Q: What does ωB97M-V//ωB97X-D3(BJ) give for the entrance-channel complex of the gas-phase NbF5 + SiH2Cl2 → Nb(SiHCl2)F4 + HF silylation (multiplicity = 1) (remark: not checked against measurements)?
A: The enthalpy relative to the separated reactants at 298 K is -25.4 kJ mol⁻¹.

Task: estimate the PBE0-D3(BJ)//ωB97X-D3(BJ) result for the reactant complex of the gas-phase reaction MoOF4 + SiH(OSiH3)3 → MoO(Si(OSiH3)3)F3 + HF (singlet; second reactant: a molecular model of a hydride; surface modeled: silica) (remark: not checked against measurements).
Answer: enthalpy relative to the separated reactants at 298 K -50.6 kJ mol⁻¹

Task: estimate the ωB97M-V//ωB97X-D3(BJ) result for the WF6···CH3 pre-reaction complex for gas-phase abstraction leading to WF5 + CH3F (spin multiplicity 2) (remark: not checked against measurements; strong spin-orbit coupling is left out).
Answer: enthalpy relative to the separated reactants at 298 K 0.5 kJ mol⁻¹

Q: What does r2SCAN-D4//ωB97X-D3(BJ) give for the product complex (PC) for the silylation SiH3N(CH3)2(g) + SiH2Cl2(g) → SiH3SiHCl2(g) + HN(CH3)2(g) (multiplicity = 1) (remark: not checked against measurements)?
A: The enthalpy relative to the separated reactants at 298 K is 16.3 kJ mol⁻¹.

Q: What does ωB97M-V//ωB97X-D3(BJ) give for an intermediate in the gas-phase exchange of ligands between Ni(CH2CHCH2)2 and AlH3 to give NiH(CH2CHCH2) and AlH2(CH2CHCH2) (singlet, both breaking and forming bonds present) (remark: not checked against measurements)?
A: The enthalpy relative to the separated reactants at 298 K is -99.1 kJ mol⁻¹.

Task: estimate the PBE0-D3(BJ)//ωB97X-D3(BJ) result for an intermediate of the gas-phase abstraction RhCl3 + CH3 → RhCl2 + CH3Cl (doublet, with both the old and the new bonds) (remark: not checked against measurements; a ground state's spin is unsure).
Answer: enthalpy relative to the separated reactants at 298 K -194.7 kJ mol⁻¹

Q: What does ωB97M-V//ωB97X-D3(BJ) give for the product complex of the gas-phase ligand exchange Ir(acac)(CO)2 + AlH(CH3)2 → IrH(CO)2 + Al(acac)(CH3)2 (singlet; acac: acetylacetonate) (remark: not checked against measurements)?
A: The enthalpy relative to the separated reactants at 298 K is -198.7 kJ mol⁻¹.

Task: estimate the ωB97M-V//ωB97X-D3(BJ) result for the reactant complex of the gas-phase reaction MoO2Br2 + SiH3NHSiH3 → MoO2(N(SiH3)2)Br + HBr (singlet; second reactant: a molecular model of an imide bridge; surface modeled: silicon nitride) (remark: not checked against measurements).
Answer: enthalpy relative to the separated reactants at 298 K -35.8 kJ mol⁻¹

Q: What does r2SCAN-D4//ωB97X-D3(BJ) give for the pre-reactive complex for the protonolysis reaction NbI5 + HCOOH → Nb(HCOO)I4 + HI in the gas phase (multiplicity = 1) (remark: not checked against measurements)?
A: The enthalpy relative to the separated reactants at 298 K is -61.0 kJ mol⁻¹.

Q: What does ωB97M-V//ωB97X-D3(BJ) give for the reactant complex of the gas-phase reaction HF + Si(OH)3(Si(OH)3) → SiH(OH)3 + SiF(OH)3 (singlet; second reactant: a molecular model of an oxygen vacancy, which is an Si-Si bond; surface modeled: silica) (remark: not checked against measurements)?
A: The enthalpy relative to the separated reactants at 298 K is -47.0 kJ mol⁻¹.

Q: What does r2SCAN-D4//ωB97X-D3(BJ) give for the reactant complex of the gas-phase reaction Si(CH3)3(OCH3) + Si(OH)(NH2)3 → Si(CH3)3(OSi(NH2)3) + CH3OH (singlet; second reactant: a molecular model of a silanol on nitride; surface modeled: silicon nitride) (remark: not checked against measurements)?
A: The enthalpy relative to the separated reactants at 298 K is -30.1 kJ mol⁻¹.

Task: estimate the PBE0-D3(BJ)//ωB97X-D3(BJ) result for the product complex (PC) for the silylation Rh(CH2CHCH2)3(g) + SiHCl3(g) → Rh(CH2CHCH2)2(SiCl3)(g) + CH3CHCH2(g) (multiplicity = 1) (remark: not checked against measurements).
Answer: enthalpy relative to the separated reactants at 298 K -128.9 kJ mol⁻¹

Task: estimate the PW6B95-D3(BJ)//ωB97X-D3(BJ) (ωB97X-V for some structures) result for the product complex of the gas-phase ligand exchange WOF4 + AlH(CH3)2 → WH(O)F3 + Al(CH3)2F (singlet) (remark: not checked against measurements).
Answer: enthalpy relative to the separated reactants at 298 K -176.4 kJ mol⁻¹

Task: estimate the PW6B95-D3(BJ)//ωB97X-D3(BJ) result for the reactant complex of the gas-phase protolysis Al(CH3CH(CH3)O)(CH3)2 + HCOOH → Al(HCOO)(CH3)2 + CH3CH(CH3)OH (singlet) (remark: not checked against measurements).
Answer: enthalpy relative to the separated reactants at 298 K -39.8 kJ mol⁻¹

Q: What does PW6B95-D3(BJ)//ωB97X-D3(BJ) give for the reactant complex of the gas-phase reaction Si(CH3)3(N(CH3)2) + cyclo[OSiH2OSiH2] → Si(CH3)3(OSiH2OSiH2N(CH3)2) (singlet; second reactant: a molecular model of a siloxane ring of two Si; surface modeled: silica) (remark: not checked against measurements)?
A: The enthalpy relative to the separated reactants at 298 K is -55.9 kJ mol⁻¹.

Q: What does PBE0-D3(BJ)//ωB97X-D3(BJ) give for an intermediate in the gas-phase exchange of ligands between GaF3 and AlH3 to give GaHF2 and AlH2F (singlet, both breaking and forming bonds present) (remark: not checked against measurements)?
A: The enthalpy relative to the separated reactants at 298 K is -196.8 kJ mol⁻¹.

Q: What does r2SCAN-D4//ωB97X-D3(BJ) give for the entrance-channel complex of the gas-phase InCl3 + SiHCl3 → In(SiCl3)Cl2 + HCl silylation (multiplicity = 1) (remark: not checked against measurements)?
A: The enthalpy relative to the separated reactants at 298 K is -30.2 kJ mol⁻¹.

Task: estimate the ωB97M-V//ωB97X-D3(BJ) result for the reactant complex of the gas-phase protolysis HfF4 + CH3OH → Hf(CH3O)F3 + HF (singlet) (remark: not checked against measurements).
Answer: enthalpy relative to the separated reactants at 298 K -88.3 kJ mol⁻¹

Task: estimate the ωB97M-V//ωB97X-D3(BJ) result for the product complex of the gas-phase protolysis Rh(MeCp)(chd) + HCl → Rh(chd)Cl + MeCpH (singlet; MeCpH: 1-methylcyclopentadiene, chd: 1,3-cyclohexadiene) (remark: not checked against measurements).
Answer: enthalpy relative to the separated reactants at 298 K -10.7 kJ mol⁻¹

Q: What does PW6B95-D3(BJ)//ωB97X-D3(BJ) give for an intermediate of the gas-phase oxidative addition CuCl + SiH4 → CuH(SiH3)Cl (singlet, with both the old and the new bonds) (remark: not checked against measurements)?
A: The enthalpy relative to the separated reactants at 298 K is -87.4 kJ mol⁻¹.

Q: What does PW6B95-D3(BJ)//ωB97X-D3(BJ) give for the reactant complex of the gas-phase insertion WO2Cl2 + SiF2 → WO2(SiClF2)Cl (singlet) (remark: not checked against measurements)?
A: The enthalpy relative to the separated reactants at 298 K is -47.8 kJ mol⁻¹.

Q: What does PW6B95-D3(BJ)//ωB97X-D3(BJ) give for the reactant complex of the gas-phase protolysis MoOCl4 + CH3CH(CH3)OH → MoO(CH3CH(CH3)O)Cl3 + HCl (multiplicity = 1) (remark: not checked against measurements)?
A: The enthalpy relative to the separated reactants at 298 K is -70.3 kJ mol⁻¹.

Task: estimate the PBE0-D3(BJ)//ωB97X-D3(BJ) result for an intermediate in the gas-phase exchange of ligands between TiI4 and AlH3 to give TiHI3 and AlH2I (singlet, both breaking and forming bonds present) (remark: not checked against measurements).
Answer: enthalpy relative to the separated reactants at 298 K -110.7 kJ mol⁻¹

Task: estimate the PW6B95-D3(BJ)//ωB97X-D3(BJ) result for the reactant complex of the gas-phase protolysis MoO2I2 + N2H4 → MoO2(NH2NH)I + HI (singlet) (remark: not checked against measurements).
Answer: enthalpy relative to the separated reactants at 298 K -66.6 kJ mol⁻¹